r2SCAN predicts that LaNiPdGe2 (I-4m2) has an intensity reflection coefficient at 450 nm of 42 %, an intensity reflection coefficient at 550 nm of 44 %, an intensity reflection coefficient at 633 nm of 40 % and an intensity reflection coefficient at 650 nm of 39 %.